First-principles data

Q: What does HSE06 give for a Ga dangling bond (backed by three N) with added H near the interface of SiO2 on GaN(1-100) (0.6 Å from interface 1 on the GaN side) (remark: one site in one model; a metastable level; a lower structure may be missing; the passivant doesn't stay bonded at the defect; the defect moves or rebonds away from this site; this method missed its lab check)?
A: The thermodynamic charge-state transition energy (+2/+1) from the valence band top of GaN is 2.36 eV and the thermodynamic charge-state transition energy (+1/0) from the valence band top of GaN is 1.27 eV.